compound, symmetry, theory, result
In2IrLa3, Cmmm, r2SCAN meta-GGA, reflectance (450 nm) 53 %; reflectance (550 nm) 56 %; reflectance (633 nm) 59 %; reflectance (650 nm) 58 %
ordered Sr0.25Ca0.75S, Cmmm, r2SCAN+SOC, valence split off energy 0.095 eV; valence spin splitting 0.00 meV; valence spin splitting coefficient α 0.00 eV Å; conduction spin splitting 0.00 meV; conduction spin splitting coefficient α 0.00 eV Å